When a randomly substituted solid solution of ZnTe₁₋ₓSeₓ (x = 0.111) [F4̄3m] is calculated with r2SCAN+rVV10, the formation energy is -0.6 eV/atom. We ran DFT (r2SCAN) on Ta₃GaC₂ [P6₃/mmc] and found that its formation energy is -0.6 eV/atom. When a random alloy of Zr0.5Hf0.5CuSi2 [P4/nmm] is calculated with DFT (r2SCAN), the formation energy is -0.5 eV/atom. We ran DFT (r2SCAN) on a random alloy of Ni0.75Pd2.25B [Pnma] and found that its formation energy is -0.2 eV/atom. We ran DFT (r2SCAN) on LaRu₄P₁₂ [Im3̄] and found that its formation energy is -0.8 eV/atom. When PdAlTe₄ [C2/m] is calculated with r2SCAN+rVV10, the formation energy is -0.3 eV/atom. When a randomly substituted solid solution of MoₓRh₁₋ₓO₂ (x = 0.25) [P4₂/mnm] is calculated with r2SCAN+U, the formation energy is -1.3 eV/atom. We ran DFT (r2SCAN) on Sc3Ti5N8 [R-3m] and found that its formation energy is -2.0 eV/atom.